Crystal, Space group, Case, Theory, Remark, Result
MgZrGa6, Cm, -, hybrid DFT (HSE06), doubtful: it includes the strain energy of another functional's geometry, energy relative to the P4/mmm order -2.544 meV/atom
AlCdSbTe, R3m, -, DFT (r2SCAN), -, bulk modulus 48 GPa
AlIn7As2Sb6, Pm, -, PET-MAD-S 1.6 (machine-learned potential), -, energy of formation -0.27 eV/atom
C8H6Se2, P2_1/c, -, r2SCAN+rVV10, -, volume 12.0 Å³/atom
GaNiF5, Immm, -, DFT (r2SCAN), -, net moment 0.29 μB/atom
Mg2HgSSe2, Cmc21, -, MACE-MPA-0 (machine-learned potential), -, volume 27.1 Å³/atom
orthorhombic inverse perovskite Ca3SiO, Pnma, -0.5% (010) biaxial strain, hybrid DFT (HSE06), -, longest distance from O to its first shell of neighbours 2.372 Å; strain normal to the (010) plane 0.230 %
HfZnCuLiS4, P222, -, DFT-PBEsol, -, hole mass (harmonic mean over directions) 1.306 m_e
MgZnCe, P6_3/mmc, -, hybrid DFT (HSE06), -, density of states within about 0.2 eV of the Fermi level 0.439 states/eV per atom; spin polarisation near the Fermi level 17.89 %; largest spin moment on one atom 1.181 μB
GaAlZnNiSc4, R3m, -, PET-OMat-S (machine-learned potential), without LO-TO splitting, top optical phonon 302 cm-1
SnHgZn2S4, I-42m, -3% biaxial strain in the (001) plane, DFT-PBEsol, -, "hole mass (harmonic mean over directions) 1.211 m_e; energy relative to the unstrained cell 7.220 meV/atom; mean in-plane stress, positive in tension -1.623 GPa"
InPd6Gd2, P-3m1, -, SevenNet-0 (machine-learned potential), -, volume 19.7 Å³/atom